Simulation summary

When K2MoOF5 (space group I4mm) is calculated with r2SCAN+D3(BJ)-ATM (remark: doubtful), the directionally averaged hole effective mass (harmonic mean) is 7.103 m_e.
When Bi6O8S (space group R-3) is calculated with optPBE-vdW, the directionally averaged hole effective mass (harmonic mean) is 1.819 m_e.